Simulation summary

crystal & space group & theory & remark & energy of mixing from Mg5Zr4 and Mg5Ta4 in the I4/mmm structure [meV/atom] \\
\hline
orthorhombic Mg5ZrTa3 & Imm2, #44 & AM05 & doubtful: it includes the strain energy of another functional's geometry & 5.172 \\